Computed values

SnCuScS3 (space group P21/m), Cu(i)^{0} defect, 36-atom supercell, referenced to the pure elements
functional: HSE06
remark: doubtful: it includes the strain energy of another functional's geometry
formation energy: 1.07 eV

Al5As3Se3 (space group Pm), H(i)^{0} defect, 33-atom supercell, referenced to the pure elements
functional: r2SCAN
formation energy: 1.52 eV

HfSn3S7Se (space group Cm), neutral Se-on-S antisite (site 2 of 7), 24-atom cell, from the pure elements
functional: PET-OMAD-S+D3(BJ) (machine-learned potential)
formation energy: 0.42 eV

InCuPt6 (space group P4/mmm), V(Pt)^{0} defect (next to 4 Cu and 8 Pt), 32-atom supercell, referenced to the pure elements
functional: PET-OMAD-S (machine-learned potential)
formation energy: 1.72 eV

ordered Cd0.25Zn0.75S0.75Se0.25 (space group Cm), S(Se)^{0} defect, 32-atom supercell, referenced to the pure elements
functional: HSE06
formation energy: -0.10 eV

ordered In0.6Al0.4As0.2Sb0.8 (space group C2), V(Al)^{0} defect, 30-atom supercell, referenced to the pure elements
functional: r2SCAN+SOC
remark: doubtful: it includes the strain energy of another functional's geometry
formation energy: 3.00 eV

Ni8PdPtFe2 (space group P4/mmm), Ni(Pt)^{0} defect, 48-atom supercell, referenced to the pure elements
functional: r2SCAN
formation energy: 0.11 eV

AlCuZr (space group P-6m2), B(i)^{0} defect, 36-atom supercell, referenced to the pure elements
functional: HSE06
remark: doubtful: it includes the strain energy of another functional's geometry
formation energy: 0.33 eV

CsTlO2 (space group R-3m), neutral Tl vacancy, 28-atom cell, from the pure elements
functional: mBEEF
remark: doubtful: it includes the strain energy of another functional's geometry
formation energy: 5.45 eV

Cu4IrTa (space group F-43m), V(Ta)^{0} defect, 24-atom supercell, referenced to the pure elements
functional: optB88-vdW
remark: doubtful: it includes the strain energy of another functional's geometry
formation energy: 3.40 eV

In4SnO8 (space group C2/m), neutral O vacancy (next to 4 In), 26-atom cell, from the pure elements
functional: PBEsol
formation energy: 3.61 eV

Al5N4P (space group I-4m2), V(P)^{0} defect, 50-atom supercell, referenced to the pure elements
functional: LDA
remark: doubtful: it includes the strain energy of another functional's geometry
formation energy: -0.33 eV

CsSnF2Br (space group Cm), neutral Li interstitial, 35-atom cell, from the pure elements
functional: r2SCAN
remark: doubtful: it includes the strain energy of another functional's geometry
formation energy: -0.90 eV

Nb5ZrN6 (space group R32), O(i)^{0} defect, 48-atom supercell, referenced to the pure elements
functional: PBEsol
formation energy: 0.88 eV

Al5PtCo4 (space group P4/mmm), V(Al)^{0} defect (site 1 of 3), 40-atom supercell, referenced to the pure elements
functional: PBEsol
formation energy: 3.61 eV

Y2HfZrN4 (space group P2/m), neutral Hf vacancy, 64-atom cell, from the pure elements
functional: HSE06
remark: doubtful: it includes the strain energy of another functional's geometry
formation energy: 3.74 eV